First-principles data

| Crystal | Functional | Volume [Å³ per atom] |
|---|---|---|
| perovskite lanthanum yttrium oxide | DFT (r2SCAN) | 15.3 |